DFT results

Formula	Symmetry	Functional	Crystal density [g/cm3]	Mean NN distance [angstrom]	Lattice parameter a [angstrom]	Mean distance d_avg of the 12 nearest atoms from the Ga site [angstrom]
cubic GaSr3O	Pm-3m	r2SCAN	4.291	2.777	5.128	3.626